We ran r²SCAN molecular dynamics on the recoil ejection of Zn from the surface of non-crystalline InGaZnO<sub>4</sub> with OH, in reconstructed form (kick along the outward normal to the Zn atom, which has 4 Zn-O bonds to the surface and lies 1.66 Å below the highest atom, 1.16 nm² cell at 0 K, one trajectory after a recoil of 14.99 eV, the departing fragment being the kicked atoms with any ligands that hung on them, less any that have broken away) (remark: a learned potential made the glass) and found that its departing fragment's kinetic energy normal to the surface at 8.13 fs is 14.09 eV, its departing fragment's kinetic energy normal to the surface at 16.71 fs is 12.44 eV, its departing fragment's kinetic energy normal to the surface at 24.19 fs is 10.94 eV, its departing fragment's kinetic energy normal to the surface at 33.19 fs is 9.06 eV, its departing fragment's kinetic energy normal to the surface at 43.69 fs is 6.89 eV and its departing fragment's kinetic energy normal to the surface at 55.69 fs is 4.86 eV. When the recoil ejection of HfF from the surface of clean amorphous HfO<sub>2</sub> after replacing O with 2 F at 2.5 nm⁻² (HfF given 17.18 eV along the outward surface normal as one unit, bound by 2 Hf-O and 2 Hf-F bonds, Hf 1.83 Å beneath the top atom, 1.19 nm² cell, T = 0 K, one MD run, leaving fragment counted as the kicked atoms and any ligands that stayed on them, without those that detached) is calculated with r²SCAN molecular dynamics (remark: a learned potential made the glass), the departing fragment's kinetic energy normal to the surface at 14.13 fs is 15.01 eV, the departing fragment's kinetic energy normal to the surface at 28.4 fs is 10.82 eV, the departing fragment's kinetic energy normal to the surface at 44.56 fs is 6.49 eV, the departing fragment's kinetic energy normal to the surface at 66.74 fs is 4.07 eV, the departing fragment's kinetic energy normal to the surface at 92.2 fs is 3.42 eV and the departing fragment's kinetic energy normal to the surface at 120.94 fs is 3.91 eV.